compound  space group  case  theory  remark  result
monoclinic CdSbP  C2  -  r²SCAN+rVV10  -  averaged Cd self-IFC 67 N/m; averaged Sb self-IFC 126 N/m; averaged P self-IFC 156 N/m
orthorhombic Ca3Ti2O7  Cmc21  Ca 2p, reference: calcium, in space group 225  DFT (r2SCAN)  -  core-level-to-VBM binding energy difference 343.79 eV; ΔBE -2.41 eV; initial-state component of the XPS chemical shift -4.76 eV; screening correction to the initial-state core-level shift 2.35 eV
monoclinic Sr4Te3S  P2/c  -  r²SCAN and r²SCAN+rVV10  -  static k value 11.1
antifluorite K2O  -  -  DFT (r2SCAN)  -  frequency of the highest phonon mode 354 cm⁻¹; frequency of the uppermost LO branch as q → 0 354 cm⁻¹; phonon band centre 165 cm⁻¹; Debye temp. (from avg. phonon frequency) 317 K; largest phonon band gap 0 cm⁻¹; vibrational energy at 0 K 30.8 meV/atom
rhombohedral TlAsF6  R-3  -  DFT (r2SCAN)  -  high-frequency dielectric constant 2.37; ionic dielectric constant 6.65; refractive index 1.54; refractive index anisotropy (Δn) 0.022; below-gap reflectance 0.045; α_e 9.07 Å³ per formula unit
tetragonal La3Ir2B2N3  I4/mmm  -  PBEsol with spin–orbit coupling  -  root mean square electron velocity on the Fermi surface 0.43 ×10⁶ m/s; logarithmic average phonon frequency ω_log 25 meV; α²F(ω)/ω-weighted RMS phonon energy 40 meV; EPC constant λ × second moment of the phonon energy ⟨ω²⟩ 590 meV²; phonon energy at which the cumulative electron-phonon coupling λ(ω) reaches half its total 21 meV; maximum phonon energy 120 meV
monoclinic Ag2Al2SeS3  C2  hole transport  r²SCAN with spin–orbit coupling  -  Seebeck coefficient at 600 K and a carrier concentration of 1e+18 cm⁻³ 784 uV/K; Seebeck coefficient at 600 K and a carrier concentration of 1e+19 cm⁻³ 585 uV/K; Seebeck coefficient at 600 K and a carrier concentration of 1e+20 cm⁻³ 387 uV/K; Seebeck coefficient at 600 K and a carrier concentration of 1e+21 cm⁻³ 191 uV/K
MoTeS  R3m  at 600 K  r²SCAN+rVV10  -  median mean free path of heat carriers 52 nm; median group velocity v_g of the heat carriers 2.6 km s⁻¹; median heat-carrier lifetime 17 ps
Al3CrO6  Pc  -  r²SCAN+U and HSE06  signs depend on the cell's orientation  piezoelectric charge coefficient d31 0.4 pC/N; piezoelectric charge coefficient d32 0.0 pC/N; piezoelectric charge coefficient d33 -1.1 pC/N; piezoelectric charge coefficient d35 0.3 pC/N
WMo3Se2S6  P3m1  -  r²SCAN+rVV10 and r²SCAN  -  main Raman peak position 248 cm⁻¹; percent area of the most intense Raman band 29; Raman scattering efficiency of the most intense mode 1500 ×10⁻⁹ per cm per sr; combined scattering efficiency of all Raman-active modes 5200 ×10⁻⁹ per cm per sr; average electronic dielectric constant 11.84
tetragonal Ba5PtSe4  I4/mmm  evaluated at temperature T = 300 K  r²SCAN+rVV10  -  lattice thermal conductivity κ_L in the a direction 4.8 W/m·K; b-axis lattice thermal conductivity 4.8 W/m·K; phonon thermal conductivity parallel to c 2.2 W/m·K
orthorhombic RbOH·H2O  Cmc21  -  DFT (r2SCAN)  -  n_a 1.554; n (E ∥ b) 1.508; refractive index for light polarized along the c axis 1.498